amorphous tantalum lead hafnium oxide (Pb/(Ta+Pb+Hf) = 0.31, Hf/(Ta+Pb+Hf) = 0.19)
functional: r²SCAN with HSE06's shift
remark: a learned potential made the glass
computed optical gap E_opt from Tauc extrapolation: 4.14 eV
n(633 nm): 2.142

a-SiC (atomic ratio Si:C = 73:27, ρ = 2.199 g/cm³)
functional: r2SCAN
remark: a learned potential made the glass
low-frequency dielectric constant: 14.0

amorphous titanium niobium oxide (Nb/(Ti+Nb) = 0.18)
functional: r2SCAN
remark: a learned potential made the glass
low-frequency dielectric constant: 33.6

amorphous tin zinc aluminum gallium oxide (Zn/(Sn+Zn+Al+Ga) = 0.3, Al/(Sn+Zn+Al+Ga) = 0.23, Ga/(Sn+Zn+Al+Ga) = 0.14)
functional: r²SCAN with HSE06's shift
remark: a learned potential made the glass
n(633 nm): 1.920

amorphous aluminum yttrium silicon oxide (Y/(Al+Y+Si) = 0.31, Si/(Al+Y+Si) = 0.14)
functional: HSE06
remark: a learned potential made the glass
computed electronic band gap taking tail states into account: 5.33 eV

amorphous Al91Ta9 oxide
functional: r²SCAN+rVV10
remark: a learned potential made the glass
gravimetric density: 3.929 g/cm3
elastic modulus: 157 GPa
mean cation coordination number: 4.78
average distance between bonded atoms: 1.835 angstrom
formation energy E_f: -3.20 eV per atom

amorphous In69Sn31 oxide
functional: r2SCAN
remark: a learned potential made the glass
low-frequency dielectric constant: 14.8

a-SiON (40.2 at.% Si, 18.5 at.% O and 41.3 at.% N)
functional: r2SCAN
remark: a learned potential made the glass
low-frequency dielectric constant: 6.93